Computed values

compound, case, theory, remark, activation barrier [eV], reverse barrier (from the adsorbed products) [eV]
low-cristobalite SiO2(101) with 4.9 single silanol groups per square nanometre, "reaction O-VO(OiPr)2* → O-VO(OH)(OiPr)* + MeCH=CH2 (alkene elimination; following O-H* + VO(OiPr)3 → O-VO(OiPr)2* + iPrOH; the grafted V is bonded to one O of the surface), in-plane supercell area 1.63 nm²", HSE06-D3(BJ)//r2SCAN+rVV10, not checked against measurements, 1.90, 1.15